Compound; Space group; Case; Functional; Result
Bi15Mg32AsO72; P3; -; r2SCAN meta-GGA; volume 11.4 Å³/atom
MAX-phase V2GeC; -; -; r2SCAN meta-GGA; magnetic moment 0.00 μB/atom
ScHf3Si4; Pm; -; r2SCAN meta-GGA; "density 8.41 g/cm³; energy above competing phases 8 meV/atom; cohesive energy 6.08 eV/atom; states at Fermi level 0.36 per eV per atom"
MgGeTeO6; P-31c; neutral O vacancy (VO), μ_O at the O-rich limit; HSE06 hybrid DFT; formation energy 2.99 eV